Simulation summary

## breaking of the Si-N bond by OH⁻(aq) in SiN_x modeled as the cluster SiF3-N(SiH3)2, 4 additional explicit water molecules, 1 M etchant, associative mechanism
PBE0-D3(BJ)/SMD//B3LYP-D4 results
remark: this method missed its lab check; ωB97M-V's Si-N barriers are far below those from measured etch rates
maximum Gibbs energy rise from the reactants or any minimum to a later transition state at 25 °C: 73.5 kJ/mol
common logarithm of the transition-state theory (TST) rate per bond per second in 1 molar etchant at 25 °C: -0.1

## oxidation of the Ge–H bond in the SiGe cluster model Ge(GeH3)(SiH3)2–H by HO2⁻ in water, +3 explicit H2O, 1 M etchant, 1-step oxidation
r2SCAN-D4/SMD//B3LYP-D4 results
remark: this method missed its lab check; ωB97M-V's barriers for Ge and SiGe are far above those from measured etch rates
maximum Gibbs energy rise from the reactants or any minimum to a later transition state at 25 °C: 74.3 kJ/mol
common logarithm of the transition-state theory (TST) rate per bond per second in 1 molar etchant at 25 °C: -0.2